{"formula": "a free-standing (001) film of 8 cation layers cut from polar orthorhombic (Pca21) Hf0.5Zr0.5O2", "case": "polar axis c, Hf and Zr in alternate planes, with 1 × (OH⁻ added on the positive face and H⁺ added on the negative face) per 26 Å² cell", "xc": "r2SCAN+rVV10", "remark": "not checked against measurements", "effective coordination number in cation layer 7 (counted from the polarization's positive face)": 6.7, "effective coordination number in cation layer 8 (counted from the polarization's positive face)": 5.7}
{"formula": "a free-standing (011) film of 8 cation layers cut from polar orthorhombic (Pca21) HfO2", "case": "polar axis c, with 3 HF taken up on each face per 37 Å² cell", "xc": "r2SCAN+rVV10", "remark": "not checked against measurements", "effective coordination number in cation layer 7 (counted from the polarization's positive face)": 6.7, "effective coordination number in cation layer 8 (counted from the polarization's positive face)": 6.5}
{"formula": "freestanding ZrO2 membrane with (111) faces and 10 cation layers, derived from the polar oIII polymorph (Pca2_1)", "case": "polar along c, F⁻ addition (positive face) paired with O-to-F exchange (negative face), 1 of each per cell, in-plane area 46 Å²", "xc": "r2SCAN+rVV10", "remark": "not checked against measurements", "effective coordination number in cation layer 7 (counted from the polarization's positive face)": 6.8, "effective coordination number in cation layer 8 (counted from the polarization's positive face)": 6.8, "effective coordination number in cation layer 9 (counted from the polarization's positive face)": 6.7, "effective coordination number in cation layer 10 (counted from the polarization's positive face)": 5.8}